- two-atom system of uncharged Cs and Hg in free space, lowest electronic state found: scalar-relativistic r2SCAN energy of the next electron configuration found above the lowest (2.4 Å apart) 0.35 eV, energy of the next electron configuration found above the lowest (2.6 Å apart) 0.19 eV, energy of the next electron configuration found above the lowest (2.8 Å apart) 0.02 eV, energy of the next electron configuration found above the lowest (3 Å apart) 0.14 eV, energy of the next electron configuration found above the lowest (3.25 Å apart) 0.34 eV, energy of the next electron configuration found above the lowest (3.5 Å apart) 0.51 eV
- La-substituted wurtzite Al0.75Sc0.25N (8.33% cation-site substitution), (0001) film at -1% biaxial strain, one quasi-random Al32Sc12La4N48 cell, uniform polarization reversal through the layered hexagonal structure: r2SCAN+rVV10 (remark: this method missed its lab check; real films switch at far lower fields) intrinsic coercive field from the path's steepest slope (forward) 33.9 MV/cm, intrinsic coercive field from the path's steepest slope (backward) 32.8 MV/cm
- SiMe3F adsorbed on bare Ge(100), with buckled dimers (p(2×2)), coverage 0.78 per nm², intact: r2SCAN+rVV10 net Bader charge on the adsorbate -0.04 e, vacuum level shift on adsorption -0.63 eV
- AlN(10-10) slab with a single H adsorbed on every top-layer N and a single NH2 on every top-layer Al, band of the Al-N stretch of NH bonded to Al and Hf (mixed with the motion of the slab's own bonds; one mode per cell) at the reacting site after the step N-H* + Hf(NEtMe)4 → N-Hf(NEtMe)3* + HNEtMe, 0.9 nm² cell: rev-vdW-DF2 (remark: the product may have lower forms) harmonic wavenumber 783 cm-1
- gaseous SnMe3Ph, name: trimethyl(phenyl)tin: ωB97M-V//ωB97X-D3(BJ) (remark: not checked against measurements) vertical ionization energy 8.81 eV, adiabatic ionization energy 8.42 eV
- quartz (SiO2) (P3_221, No. 154), complex of C incorporated on the Si sublattice and an O self-interstitial, charge +1, spin 1/2, about C1 symmetry, nucleus: O with 1 O at 1.33 Å and 1 Si at 1.71 Å, 1.33 Å from the atom with the most spin: HSE06 principal ¹⁷O hyperfine value (smallest in size) 21.2 MHz, principal ¹⁷O hyperfine value (middle in size) 25.2 MHz, principal ¹⁷O hyperfine value (largest in size) -123 MHz, core-polarization part of the isotropic ¹⁷O hyperfine coupling 37.6 MHz
- pristine Ir(111), Ru atom (bonded to 6 C, and to 3 Ir of the surface) of intact adsorbed RuCp2, coverage 0.98 per nm²: RPBE ΔSCF on r2SCAN+rVV10 geometries (remark: not checked against measurements; partly dissociated, with a bond stretched by over 18%; at best metastable, as a reacted form is lower; less sure for a transition metal in a compound) core-level Ru 3d5/2 binding-energy shift (relative to Ru bonded to 10 C in gaseous RuCp2, after adding the adsorbate-free surface's work function) -0.52 eV
- bare Rh(111), surface Rh atom (bonded to 9 Rh, and to F of the adsorbate; level with the adsorbate-free surface's top heavy atom; one of 5 alike) beside reacted SF6 (split into F3S (on Rh) and 3 × F (on Rh)), coverage 1.01 per nm²: r2SCAN on r2SCAN+rVV10 geometries (remark: other products may be lower) Bader charge of Rh (ground state) 0.14 e, Bader charge of Rh (with the core hole, counting its charge) 0.01 e, range of the initial-state Rh 3d5/2 shifts over the like atoms (highest less lowest) 0.26 eV